crystal & symmetry & case & functional & remark & bulk modulus K [GPa] \\
\hline
Sn2Mn3Se2 & R-3m & - & SevenNet-l3i5 (machine-learned potential) & - & 106 \\
HfZn2SiO6 & R3 & - & PBEsol & doubtful: two programs disagree under PBEsol & 221 \\
Zn3N2 & P63/mmc & - & PET-OMAD-S (machine-learned potential) & - & 147 \\
Al6Ti & C2/m & - & PET-OMAD-S (machine-learned potential) & - & 87 \\
Hg2STe & Pmc2_1 & - & r2SCAN & - & 46 \\
InNiRhMg & F-43m & - & PET-OMat-S (machine-learned potential) & - & 122 \\
Ta2PtSi2 & Immm & - & PET-OMat-S (machine-learned potential) & - & 211 \\
HfFeMnSi2 & I-4m2 & - & r2SCAN & doubtful & 150 \\
GaBSb2 & R3m & - & PBEsol & - & 68 \\
Al2Co3Cu & P4/mmm & - & r2SCAN & doubtful: it relaxed to a cell whose proportions differ from the given one's by over 8% & 162 \\
Mo5Ta2 & R-3m & - & EAM (force field) & - & 242 \\
Mg2TiPb & P4/mmm & - & MACE-MPA-0 (machine-learned potential) & - & 54 \\
TiHfMg2N4 & P-1 & ordered, space group P-1 & PET-OMAD-S (machine-learned potential) & - & 196 \\
RuNiAl3 & P3m1 & - & PBEsol & - & 147 \\
Ca4N2HBr & R-3m & - & SevenNet-l3i5 (machine-learned potential) & - & 55 \\
PtAuPd6 & P4/mmm & - & r2SCAN & - & 191 \\
ZrMnPd6 & P4/mmm & on the lattice of TaMnPd6 & MACE-MPA-0 (machine-learned potential) & - & 182 \\
AlGa4BN6 & R3 & - & r2SCAN & - & 216 \\
Ga8EuSr & C2/m & - & MACE-MPA-0 (machine-learned potential) & - & 43 \\
Al3NiCo2 & P3m1 & - & SevenNet-0 (machine-learned potential) & - & 134 \\
MnRh2Pb4 & P4/mmm & - & PBEsol & not the ground state & 90 \\
Cu3SbS4 & P-43m & - & MACE-MPA-0 (machine-learned potential) & - & 64 \\
Ru3Ge & Pm-3m & - & SevenNet-l3i5 (machine-learned potential) & - & 289 \\
NbAlCa2O6 & Fm-3m & cell parameters taken from Sr2AlNbO6 & PBEsol & - & 153 \\
Ti2GeAs3 & P-4m2 & - & PBEsol & - & 123 \\
Mn3CoFe2 & P2/m & - & PET-OMat-S (machine-learned potential) & not the ground state & 116 \\
ScSeCl & Pmmn & cell parameters taken from ScSCl & rev-vdW-DF2 & - & 47 \\
In2AuSrGe & I4mm & - & PET-OMAD-S (machine-learned potential) & - & 58 \\
Ti5Ru6W & Cmmm & cell parameters taken from WRu6Al5 & PET-OMat-S (machine-learned potential) & - & 286 \\
Zn3CuBa & Pm-3m & - & MACE-MPA-0 (machine-learned potential) & - & 39 \\
GaNb3N & Cmcm & - & PET-MAD-S 1.6 (machine-learned potential) & - & 193 \\
Al3CuIn3Ge2 & P-62m & - & r2SCAN & - & 69 \\